DFT results

We ran PBEsol ΔSCF on r2SCAN+rVV10 geometries on a surface Al atom (bonded to 6 Al, and to Cl of the adsorbate; 0.3 Å above the adsorbate-free surface's top heavy atom) beside the adsorbed product of the step WCl5 → WCl4* + Cl* on bare Al(111) (coverage 0.91 per nm²) (remark: its lab check passed, but had no case like this; the product may have lower forms) and found that its EB(Al 2p3/2) (EF = 0, calibrated to one experimental line) is 73.02 eV and its binding energy offset of the aluminum 2p3/2 photoemission peak from the substrate's own peak is 0.38 eV.